According to LAK on r2SCAN geometries, an O atom (bonded to 2 Ga and 1 Zn; 2.76 Å from the defect) at an O vacancy (charge 0; the missing O was bonded to 3 Ga; nearest metals Ga at 1.5 Å, Ga at 1.6 Å, Ga at 2.2 Å, Ga at 3.1 Å and Zn at 3.5 Å) in amorphous Ga-Zn oxide (Ga:Zn = 5:1) (remark: such values missed their lab check; a learned potential made the glass) has a nuclear quadrupole coupling constant C_Q of ¹⁷O of 4.85 MHz.